DFT results

- Cu₄Sr₂GeP₃ (P-4m2, #115), Sb_{P} center (4-fold site), 1 of 12 replaced: PBEsol N(E) within ~0.4 eV of EF 0.293 states/eV per atom
- LaCaSe₂ (P4/mmm, #123), K_{La} center, K doping level: 25%: r2SCAN N(E) within ~0.4 eV of EF 0.290 states/eV per atom
- MoSi₇C₈ (I-4m2, #119): r2SCAN N(E) within ~0.4 eV of EF 0.072 states/eV per atom, DOS spin polarization near EF 52.73 %, maximum site-projected spin moment 1.105 μ_B
- Nb₃TaAs₂P₂ (C2, #5), V_{As}⁰ center (site 2 of 2), pure-element reservoirs, 32-atom supercell: mBEEF (remark: doubtful: it includes the strain energy of another functional's geometry) energy of formation 4.15 eV
- (100)-oriented InZn₂LaMg surface (I-4m2, #119), t_film = 8.8 Å: MS0 (remark: doubtful) N(E) within ~0.2 eV of EF 0.593 states/eV per atom
- AlCoHf (P31m, #157), Ru_{Co} center (9-fold site), 1 of 9 replaced: PBEsol ΔE_sub -0.01 eV
- W3Mo2S7Se3 (Cm): r²SCAN+D3(BJ) a 24.00 Å, b-axis lattice constant 3.208 Å, lattice constant c 7.303 Å, density 7.120 g/cc, mean nearest-neighbor separation 2.425 Å, ∠(a, c) of the conventional cell 91.43 deg
- (10-10)-oriented PtMnF₆ surface (R-3, #148), t_film = 4.5 Å: r2SCAN (remark: not the ground state) E_vac − E_CBM 7.06 eV
- AgPdF₄ (C2/c, #15), O_{F} center (2-fold site), 1 of 16 replaced: r2SCAN ΔE_sub 1.44 eV
- hexagonal diamond Si (P63/mmc), Cd substituting for Si, 1 in 48: r2SCAN ΔE_sub 2.39 eV
- Nb₂HfSnS₈ (P2/m, #10): r²SCAN+D3(BJ) a 6.252 Å, b-axis lattice constant 3.507 Å, lattice constant c 11.65 Å
- FeCo5Ni2 (I4/mmm): r²SCAN+rVV10 N(E) within ~0.2 eV of EF 0.941 states/eV per atom, DOS spin polarization near EF -71.66 %, maximum site-projected spin moment 2.900 μ_B
- (11-20)-oriented ordered Li₃As₀.₅Sb₀.₅ surface (P-6m2, #187), t_film = 4.5 Å: BLYP E_vac − E_VBM 2.83 eV
- PuNTe (P4/nmm, #129), V_{Te}⁰ center, 24-atom supercell: HSE06+D3(BJ) net magnetic moment of the simulation cell (spin only) 30.23 μ_B, maximum site-projected spin moment 4.016 μ_B
- Ru₃IrSc₂As₄ (C222, #21): r2SCAN density 8.776 g/cc, mean nearest-neighbor separation 2.542 Å, a 5.804 Å, b-axis lattice constant 9.936 Å, lattice constant c 5.808 Å, mean nearest-neighbour (NN) distance of ruthenium for a coordination number of 4 2.402 Å
- (100)-oriented HgAg₂GeSe₄ surface (I-42m, #121), t_film = 11.8 Å: HSE06 calculated minimum direct band gap 1.605 eV
- CaIrPtSi2 (P4/nmm), neutral Si interstitial, 30-atom cell: r2SCAN N(E) within ~0.4 eV of EF 0.290 states/eV per atom
- ScNi2Si (P63/mmc), neutral Si-on-Ni antisite, 32-atom cell: r2SCAN average outward breathing displacement of the defect's nearest neighbours 0.032 Å, maximum displacement of a host atom from its unrelaxed position 0.171 Å
- BiScPbSrO₆ (R3, #146): LDA (remark: doubtful: it includes the strain energy of another functional's geometry) enthalpy of formation -2.33 eV atom⁻¹
- MgH₂OCl₂ (Pnma, #62): r2SCAN V/N 15.1 Å³/atom
- (11-20)-oriented CuNiCo₄ surface (P3m1, #156), t_film = 7.4 Å: PBEsol N(E) within ~0.2 eV of EF 1.115 states/eV per atom, DOS spin polarization near EF -74.20 %, maximum site-projected spin moment 1.932 μ_B
- (11-20)-oriented Zn₄Rh₂GeSi surface (P-6m2, #187), t_film = 4.1 Å: HSE06 calculated energy gap 0.00 eV
- Ba2LaTaO6 (C2/m), Pb substituting for Ta, 1 in 4: r2SCAN net magnetic moment of the simulation cell (spin only) 1 μ_B, maximum site-projected spin moment 0.158 μ_B
- Mn3Ga, (10-10) film, about 9 Å thick, with Al for the outermost Ga: r2SCAN (remark: doubtful) vacuum work function 4.68 eV